First-principles data

At the HSE06 hybrid DFT level, a complex of one oxygen vacancy and 2 hydrogen atoms near the interface of amorphous SiO$_{2}$ with the β-Ga$_{2}$O$_{3}$($\bar{2}$01) substrate (β-Ga$_{2}$O$_{3}$, d = 1.0 Å from interface 1) (remark: one site in one model; the passivant doesn't stay bonded at the defect; its depth differs with its charge; this method missed its lab check) shows a (+2/0) charge-state transition level above the valence-band edge of β-Ga$_{2}$O$_{3}$ of 3.69 eV.